First-principles data

[rev-vdW-DF2] tetragonal CuO (P4/nmm, No. 129): mass density = 5.588 g/cm^3, mean nearest-neighbor separation = 1.946 Å, lattice parameter along the a axis = 3.840 Å, lattice parameter c = 3.207 Å, average nearest-neighbor distance at the 4-coordinate Cu site = 1.946 Å [experiment: CuO (monoclinic, C2/c): density = 6.4 g/cm³ (298 K)]
[rev-vdW-DF2] orthorhombic SeTeW (Pnma, No. 62): mass density = 9.243 g/cm^3, mean nearest-neighbor separation = 2.608 Å, lattice parameter along the a axis = 13.94 Å, lattice parameter b = 3.416 Å, lattice parameter c = 5.893 Å
[DFT-PBEsol] RhCu2 (I4/mmm): mass density = 10.43 g/cm^3, mean nearest-neighbor separation = 2.538 Å, lattice parameter along the a axis = 2.614 Å, lattice parameter c = 10.71 Å, average nearest-neighbor distance at the 12-coordinate Rh site = 2.606 Å
[DFT-PBEsol] cubic Cl3NZn3 (Pm-3m, No. 221): mass density = 4.791 g/cm^3, mean nearest-neighbor separation = 2.393 Å, lattice parameter along the a axis = 4.787 Å, average nearest-neighbor distance at the 6-coordinate Zn site = 2.393 Å